DFT results

Q: What does HSE06 give for a neutral Hg vacancy (site 2 of 6) in CdHg6Te7 in P1 (28-atom cell, from the pure elements) (remark: doubtful: it includes the strain energy of another functional's geometry)?
A: The E$_{form}$ is 1.83 eV.

Task: estimate the PBEsol result for the $\mathrm{V_{Hf}}^{0}$ defect in ordered Hf$_{2}$In$_{0.5}$Ga$_{0.5}$ in P4/mcc, #124 (24-site supercell, all Δμ = 0 relative to the elemental phases).
Answer: E$_{form}$ 2.70 eV

Task: estimate the r2SCAN result for the $\mathrm{Zn_{Pt}}^{0}$ defect (site 3 of 3) in Pt$_{5}$AuZn$_{2}$ in Pbam, #55 (32-site supercell, all Δμ = 0 relative to the elemental phases).
Answer: E$_{form}$ -0.77 eV

Task: estimate the r2SCAN result for a neutral B-on-S antisite (site 3 of 5) in Sr2B2S5 in P1 (36-atom cell, from the pure elements).
Answer: E$_{form}$ 5.54 eV

Q: What does PET-OMat-S (machine-learned potential) give for the $\mathrm{V_{Ga}}^{0}$ defect (site 1 of 2) in InGa$_{3}$N$_{2}$As$_{2}$ in Cmm2, #35 (32-site supercell, all Δμ = 0 relative to the elemental phases)?
A: The E$_{form}$ is 1.57 eV.

Task: estimate the PET-OMat-S (machine-learned potential) result for a neutral Ir vacancy (site 1 of 4) in Sc2ZrIr9 in P4/mmm (24-atom cell, from the pure elements).
Answer: E$_{form}$ 2.20 eV

Q: What does r2SCAN give for the $\mathrm{V_{Zn}}^{0}$ defect (site 1 of 2) in ordered Cd$_{0.5}$Zn$_{0.5}$S in Pmm2, #25 (24-site supercell, all Δμ = 0 relative to the elemental phases)?
A: The E$_{form}$ is 4.57 eV.

Q: What does optPBE-vdW give for the $\mathrm{Rh_{In}}^{0}$ defect in Rh$_{2}$InP in Pmmn, #59 (32-site supercell, all Δμ = 0 relative to the elemental phases) (remark: doubtful: it includes the strain energy of another functional's geometry)?
A: The E$_{form}$ is 1.86 eV.

Q: What does PBEsol give for a neutral He interstitial in Al2TaNbO8 in Cm (36-atom cell, from the pure elements)?
A: The E$_{form}$ is 0.20 eV.

Task: estimate the optB88-vdW result for the $\mathrm{V_{Ca}}^{0}$ defect in CaIn$_{2}$O$_{4}$ in Cmcm, #63 (28-site supercell, all Δμ = 0 relative to the elemental phases) (remark: doubtful: it includes the strain energy of another functional's geometry).
Answer: E$_{form}$ 9.80 eV

Q: What does MACE-MPA-0 (machine-learned potential) give for a neutral Ga vacancy (site 2 of 3) in In2Ga3AlSb6 in Pm (24-atom cell, from the pure elements)?
A: The E$_{form}$ is 1.40 eV.

Q: What does r2SCAN give for the $\mathrm{V_{Cu}}^{0}$ defect (site 2 of 3) in RhPd$_{4}$Cu$_{5}$ in P4/mmm, #123 (40-site supercell, all Δμ = 0 relative to the elemental phases)?
A: The E$_{form}$ is 1.22 eV.

Q: What does PBEsol give for the $\mathrm{V_{Ru}}^{0}$ defect in ZrRuAl in Cmcm, #63 (36-site supercell, all Δμ = 0 relative to the elemental phases)?
A: The E$_{form}$ is 2.27 eV.

Q: What does GAM give for the $\mathrm{Ti_{i}}^{0}$ defect in MnTiF$_{6}$ in R$\bar{3}$, #148 (32-site supercell, all Δμ = 0 relative to the elemental phases) (remark: doubtful: it includes the strain energy of another functional's geometry)?
A: The E$_{form}$ is 0.53 eV.

Q: What does r²SCAN+SOC give for the $\mathrm{V_{Si}}^{0}$ defect (site 4 of 4) in Zr$_{3}$NbSi$_{4}$C$_{8}$ in Pm, #6 (32-site supercell, all Δμ = 0 relative to the elemental phases)?
A: The E$_{form}$ is 3.90 eV.

Task: estimate the BEEF-vdW result for the $\mathrm{V_{Ti}}^{0}$ defect (next to 12 Ti) in Ti$_{7}$Al in Fm$\bar{3}$m, #225 (supercell of 32 atoms, under aluminum-rich conditions).
Answer: E$_{form}$ 1.65 eV

Task: estimate the PBEsol result for a neutral In interstitial in InAlS3 in P63/mmc (30-atom cell, from the pure elements).
Answer: E$_{form}$ 2.19 eV

Q: What does r2SCAN give for the $\mathrm{V_{P}}^{0}$ defect (site 3 of 4) in In$_{6}$P$_{4}$AsSb in C2, #5 (36-site supercell, all Δμ = 0 relative to the elemental phases)?
A: The E$_{form}$ is 2.74 eV.

Task: estimate the rVV10 result for the $\mathrm{S_{i}}^{0}$ defect in Hf$_{2}$Zr$_{2}$S$_{5}$Se$_{3}$ in P3m1, #156 (36-site supercell, all Δμ = 0 relative to the elemental phases).
Answer: E$_{form}$ 1.02 eV

Q: What does PBEsol give for a neutral Rh-on-Ge antisite (5-fold site) in La2Rh4AlGe3 in P-4m2 (30-atom cell, from the pure elements)?
A: The E$_{form}$ is 1.94 eV.

Q: What does r2SCAN give for a neutral Sr vacancy in Sr2Au4GaAl3 in P-4m2 (30-atom cell, from the pure elements)?
A: The E$_{form}$ is 3.45 eV.

Q: What does BEEF-vdW give for a neutral Ru-on-Na antisite in Na2RuF6 in P-31m (27-atom cell, from the pure elements) (remark: doubtful: it includes the strain energy of another functional's geometry)?
A: The E$_{form}$ is 4.94 eV.

Q: What does TM give for the $\mathrm{S_{Pb}}^{0}$ defect (site 3 of 3) in PbCdS$_{2}$ in P1, #1 (24-site supercell, all Δμ = 0 relative to the elemental phases) (remark: doubtful: it includes the strain energy of another functional's geometry)?
A: The E$_{form}$ is 1.99 eV.

Task: estimate the HSE06 result for a neutral Sr-on-Ca antisite (next to 4 Au, 8 Ca and 1 Sr) in SrCa2Au in P4mm (32-atom cell, from the pure elements) (remark: doubtful: it includes the strain energy of another functional's geometry).
Answer: E$_{form}$ 0.22 eV

Q: What does r2SCAN give for the $\mathrm{Mg_{Ru}}^{0}$ defect in MgRu$_{2}$Ge$_{2}$ in P4/mbm, #127 (30-site supercell, all Δμ = 0 relative to the elemental phases)?
A: The E$_{form}$ is 1.12 eV.

Task: estimate the r²SCAN+SOC result for the $\mathrm{Pd_{Se}}^{0}$ defect (site 3 of 3) in Ta$_{2}$PdSe$_{6}$ in C2/m, #12 (27-site supercell, all Δμ = 0 relative to the elemental phases) (remark: doubtful: it includes the strain energy of another functional's geometry).
Answer: E$_{form}$ 1.47 eV

Q: What does optB86b-vdW give for the $\mathrm{V_{Y}}^{0}$ defect in Y$_{2}$Co$_{3}$Ge in P6$_{3}$/mmc, #194 (36-site supercell, all Δμ = 0 relative to the elemental phases) (remark: doubtful: it includes the strain energy of another functional's geometry)?
A: The E$_{form}$ is 1.99 eV.

Q: What does PBEsol give for a neutral Mg-on-Pd antisite (site 1 of 3) in Mg2Pd3Sn2 in R3m (28-atom cell, from the pure elements) (remark: doubtful)?
A: The E$_{form}$ is 1.96 eV.

Q: What does HSE06 give for the $\mathrm{V_{Mn}}^{0}$ defect in ilmenite-type NaMnCl$_{3}$ (30-site supercell, all Δμ = 0 relative to the elemental phases) (remark: doubtful: it includes the strain energy of another functional's geometry)?
A: The E$_{form}$ is 5.70 eV.

Task: estimate the PBEsol result for the $\mathrm{Vac_{N}}^{0}$ defect in RbVN$_{2}$ in Fd$\bar{3}$m, #227 (32-site supercell, all Δμ = 0 relative to the elemental phases).
Answer: E$_{form}$ 2.65 eV

Task: estimate the LDA result for the $\mathrm{V_{C}}^{0}$ defect (site 2 of 2) in Si$_{7}$C$_{3}$ in I$\bar{4}$m2, #119 (supercell of 50 atoms, under carbon-rich conditions) (remark: doubtful: it includes the strain energy of another functional's geometry).
Answer: E$_{form}$ 3.46 eV

Task: estimate the r2SCAN result for the $\mathrm{V_{Sb}}^{0}$ defect (site 1 of 2) in ordered GaAs$_{0.625}$Sb$_{0.375}$ in Pmm2, #25 (32-site supercell, all Δμ = 0 relative to the elemental phases).
Answer: E$_{form}$ 3.01 eV